When TlCdCl3 (phase not stated) is measured, the density is 5.31 g/cm³.
Task: estimate the r²SCAN result for cubic perovskite TlCdCl3.
Answer: density 5.05 g/cm³, energy above competing phases 47 meV/atom and cohesive energy 2.70 eV/atom

Task: estimate the r²SCAN+rVV10 result for Ni3Tl in I4/mmm, tetragonal (remark: the magnetic order is undecided).
Answer: net magnetic moment 0.00 μB per atom

Task: estimate the r²SCAN result for Ca4Mn3O9 in Cm, monoclinic.
Answer: net magnetic moment 0.00 μB per atom

Task: estimate the r²SCAN+rVV10 result for SmAuBi2 in P4/nmm, tetragonal.
Answer: volume 26.3 Å³ per atom